DFT results

Calculations on MoSi₂Ti (space group Pmn2₁, orthorhombic) with r2SCAN meta-GGA yield a density of states within about 0.2 eV of the Fermi level of 0.438 states/eV per atom.
With GGA-PBE, we obtain for a neutral Hf vacancy in HfN₃TiZr (space group Imm2, orthorhombic) (supercell size: 30 atoms) a mean outward shift of the defect site's first shell of neighbours of 0.090 Å and a largest shift of a host atom of 0.178 Å.
With GGA-PBE, we obtain for AsGa₂P (100) (space group Pmn2₁, orthorhombic) (3.9 Å slab) an ionization potential of 5.45 eV.
With DFT-LDA, we obtain for the (11-20) surface of LiIr (space group P-6m2) (6.6 Å film) a density of states within about 0.2 eV of the Fermi level of 0.941 states/eV per atom.
Calculations on GeHf₂O₈Sn (space group P-4m2, tetragonal) with revTPSS (remark: doubtful: it includes the strain energy of another functional's geometry) yield an energy of mixing from GeHf3O8 and GeSn3O8 in the P-4m2 structure of -38.65 meV/atom.
With MACE-MPA-0 (machine-learned potential), we obtain for a neutral Cu vacancy in AsCu₂Mn₂Sb (space group P4mm, tetragonal) (24-atom simulation cell, with respect to the elemental phases) (remark: not the ground state) a defect formation energy of -0.26 eV.
With r2SCAN meta-GGA, we obtain for a neutral Sc vacancy in BaSc₄Si₃ (space group P4/mmm, tetragonal) (32-atom simulation cell, with respect to the elemental phases) a defect formation energy of 1.96 eV.
With PW91, we obtain for the (100) surface of ZrTiSi2 (space group Pmn21) (7.4 Å film) a density of states within about 0.2 eV of the Fermi level of 0.604 states/eV per atom.
Calculations on monoclinic C₅Nb₆ (110) (space group C2/m, monoclinic) (9.0 Å slab) with PET-OMAD-S (machine-learned potential) yield a surface energy of 2.80 J/m².
With GGA-PBEsol, we obtain for Li₅Mg (10-10) (space group P-62m, hexagonal) (18.3 Å slab) a mean distance to the nearest neighbour of 3.007 Å, a distance between the film's outermost nuclei of 17.12 Å and a shortest distance between two atoms of 2.959 Å.
Calculations on O₄Rb₂W (space group P-1, triclinic) with GGA-PBEsol yield a lattice constant a of 6.268 Å, a lattice constant b of 7.128 Å and a lattice constant c of 7.843 Å.
Calculations on a Co dopant on a Fe site in Al₉BaFe₂ (space group P6/mmm, hexagonal) (1 out of 4) with GGA-PBE yield a lattice constant a of 7.984 Å, a lattice constant c of 3.945 Å, a mean distance from the doped site to its 9 nearest neighbours of 2.474 Å and a change in volume per atom of -0.306 %.